Calculations on Si3H8 adsorbed on methylated amorphous SiO2 as a model for SiOCH, with 2.8 Si–CH3 nm⁻² and 1.4 OH nm⁻² (1.45 nm² supercell) with transition-state theory on rev-vdW-DF2//r2SCAN+rVV10 (remark: not checked against measurements; one patch of a glass that a learned potential made; the slab may have a lower form) yield a log10 of the molecular desorption rate constant in s⁻¹ at 150 °C of 12.2. With transition-state theory on HSE06-D3(BJ)//r2SCAN+rVV10, we obtain for (dimethylamino)trimethylsilane adsorbed on β-Si3N4(0001) slab with coverages of 6.0 nm⁻² for Si-H and 6.0 nm⁻² for NH (1.50 nm² supercell) (remark: not checked against measurements) a log10 of the molecular desorption rate constant in s⁻¹ at 150 °C of 10.7, a log10 of the molecular desorption rate constant in s⁻¹ at 250 °C of 12.0 and a log10 of the molecular desorption rate constant in s⁻¹ at 350 °C of 12.9. With transition-state theory on optB88-vdW//r2SCAN+rVV10, we obtain for bis(ethylcyclopentadienyl)ruthenium adsorbed on a full inhibitor layer of 2,2,6,6-tetramethyl-3,5-heptanedione (enol) (bound by Hthd → C11H19O2* + ½ H2; 1.9 per nm²) on pristine Ru(0001) (1.57 nm² supercell) (remark: not checked against measurements; with estimated vibrations) a log10 of the molecular desorption rate constant in s⁻¹ at 150 °C of 9.9, a log10 of the molecular desorption rate constant in s⁻¹ at 250 °C of 11.5 and a log10 of the molecular desorption rate constant in s⁻¹ at 350 °C of 12.6.